Computed values

Compound	Symmetry	Theory	Remark	Volume [Å³ per atom]
Sn3PtS8	P-3m1	r2SCAN+D3(BJ)-ATM+SOC	-	22.1
Li3Ag2O4	C2/m	r2SCAN meta-GGA	-	10.9
Y3C2	P-3m1	DFT (PBEsol)	-	20.4
ScPdSn	P-62m	DFT (PBEsol)	-	19.0
Ti4VGe3	I4/mcm	r2SCAN meta-GGA	-	15.4
Pd2CuIn	P3m1	DFT (PBEsol)	-	15.5
Pd5Ni7	Cmmm	DFT (PBEsol)	-	12.3
La2PuB6C3	R-3m	r2SCAN meta-GGA	not the ground state	12.6